Q: What does SevenNet-0 (machine-learned potential) give for Fe7Pd (I4/mmm)?
A: The cell volume per atom is 12.4 Å³ per atom.

Q: What does HSE06 give for Ge7N16Si (R-3)?
A: The calculated band gap is 4.10 eV.